## bixbyite In2O3 [Ia-3], N on O's site next to Ti on In's site, charge +1, spin 1/2, on the In site with 6 O at a mean 2.19 Å, about C1 symmetry, nucleus: In with 5 O at 2.14 to 2.22 Å and 1 N at 2.21 Å, 2.21 Å from the atom with the most spin
HSE06 results
remark: this charge is never the stable one; the isotropic part lacks core polarization
smallest-magnitude principal value of the ¹¹⁵In hyperfine tensor: -150 MHz
A(¹¹⁵In) principal value (second largest in magnitude): -151 MHz
largest-magnitude principal value of the ¹¹⁵In hyperfine tensor: -155 MHz

## zinc-blende InP [F-43m], Mg on In's site next to P on In's site, charge 0, spin 1/2, about C1 symmetry, nucleus: In with 4 P at 2.55 to 2.60 Å, 6.38 Å from the atom with the most spin
HSE06 results
remark: rough, as it's sensitive to the k-mesh; the isotropic part lacks core polarization
smallest-magnitude principal value of the ¹¹⁵In hyperfine tensor: 75.3 MHz
A(¹¹⁵In) principal value (second largest in magnitude): 77.2 MHz
largest-magnitude principal value of the ¹¹⁵In hyperfine tensor: 88.7 MHz